Calculated properties

* Ni2Si3 [P63/mmc]: r²SCAN density 5.23 g/cm³, energy above competing phases 14 meV/atom, cohesive energy 5.04 eV/atom, states at Fermi level 0.27 per eV per atom
* Bi2TeS5 [P21/m]: r²SCAN+rVV10 density 5.19 g/cm³, energy above competing phases 67 meV/atom, cohesive energy 3.09 eV/atom
* MgV2O5 [Cmcm]: r²SCAN density 3.40 g/cm³, cohesive energy 5.89 eV/atom
* InCrO3 [R3c]: r²SCAN+rVV10 density 6.55 g/cm³, energy above competing phases 46 meV/atom, cohesive energy 5.12 eV/atom
* Ba2DySbO6 [Fm-3m]: r²SCAN density 7.25 g/cm³, energy above competing phases -111 meV/atom; vs measured: density = 7.259 g/cm³ (cubic)
* SrInI3 [Cmcm]: r²SCAN+rVV10 density 4.60 g/cm³, energy above competing phases 22 meV/atom, cohesive energy 3.12 eV/atom
* NiPt15Si24 [P3m1]: r²SCAN density 9.67 g/cm³, energy above competing phases 21 meV/atom, cohesive energy 5.57 eV/atom, states at Fermi level 0.24 per eV per atom
* HfPt6Pb [P4/mmm]: r²SCAN density 19.38 g/cm³, energy above competing phases 16 meV/atom, cohesive energy 6.07 eV/atom, states at Fermi level 0.22 per eV per atom
* Li3Zn3Ge6O16 [P21]: r²SCAN density 5.33 g/cm³, energy above competing phases 55 meV/atom, cohesive energy 4.63 eV/atom, states at Fermi level 0.05 per eV per atom
* Ta3SiC [Cmcm]: r²SCAN density 13.68 g/cm³, energy above competing phases 12 meV/atom, cohesive energy 7.87 eV/atom, states at Fermi level 0.40 per eV per atom
* Ti8FeCu3 [P4/mmm]: r²SCAN density 5.83 g/cm³, energy above competing phases 18 meV/atom, cohesive energy 4.59 eV/atom, states at Fermi level 0.56 per eV per atom
* SrCuScS3 [Cmcm]: r²SCAN density 4.03 g/cm³, energy above competing phases -46 meV/atom, cohesive energy 4.96 eV/atom
* LuSnSbO6 [P312]: r²SCAN density 7.42 g/cm³, energy above competing phases 31 meV/atom, cohesive energy 5.35 eV/atom
* Ho5Os2Te2 [Cmcm]: r²SCAN density 9.74 g/cm³, energy above competing phases 125 meV/atom, states at Fermi level 0.38 per eV per atom
* Co8GaB15O32 [P1]: r²SCAN+U density 4.46 g/cm³, energy above competing phases 75 meV/atom
* K2P [R-3m]: r²SCAN density 1.94 g/cm³, energy above competing phases 35 meV/atom